Calculated properties

When cubic manganese gallium nitride [Pm-3m] is calculated with DFT-r2SCAN, the bulk modulus B is 110 GPa.

We ran Boltzmann equation in r²SCAN on cubic ordered GaAs0.25P0.75 [P-43m] and found that its coherence fraction κC/(κP + κC) at room temperature from r2SCAN BTE calculations is 0.39 %, its κL anisotropy (max/min) at room temperature from the r²SCAN phonon BTE is 1.00, its minimum over directions of the lattice thermal conductivity κl at room temperature from r2SCAN Boltzmann transport is 50.47 W/m-K, its average frequency-normalised phonon linewidth at room temperature (Boltzmann transport, r2SCAN) is 0.50 % and its r2SCAN direction-averaged lattice thermal conductivity κL at room temperature is 50.5 W/m-K.